First-principles data

In₄NAs₃ (No. 156), pressure: 6 GPa by r²SCAN -> density of states N(E) averaged over approximately E_F ± 0.2 eV 0.069 states/eV per atom
BaCaZn (I4mm) by HSE06 -> density of states N(E) averaged over approximately E_F ± 0.2 eV 0.840 states/eV per atom, average Fermi velocity 3.667 10⁵ m/s
VNi₂Ga (No. 123) by HSE06 -> density of states N(E) averaged over approximately E_F ± 0.2 eV 0.675 states/eV per atom, average Fermi velocity 4.015 10⁵ m/s
Ti3Rh2CoAl3 (P-62m) by optB88-vdW -> density of states N(E) averaged over approximately E_F ± 0.2 eV 0.618 states/eV per atom, spin polarisation near the Fermi level 13.53 %, largest atomic spin magnetic moment 0.429 μB
NbTi3Si4 (Pmm2) by HSEsol -> density of states N(E) averaged over approximately E_F ± 0.2 eV 0.357 states/eV per atom
Mn₅SbAs₄ (No. 71) by PBEsol+SOC -> density of states N(E) averaged over approximately E_F ± 0.2 eV 0.485 states/eV per atom, largest atomic spin magnetic moment 3.743 μB, largest magnitude of the atomic orbital moment μ_L 0.032 μB
AgCu₂I₄ (No. 111), +2.4% biaxial strain parallel to (001) by r²SCAN (remark: doubtful: the average over energy may be far from the value at the Fermi level itself, and can even change the other way) -> density of states N(E) averaged over approximately E_F ± 0.2 eV 0.810 states/eV per atom
LaPt₂Al (No. 166) by HSE12s -> density of states N(E) averaged over approximately E_F ± 0.2 eV 0.444 states/eV per atom, average Fermi velocity 6.354 10⁵ m/s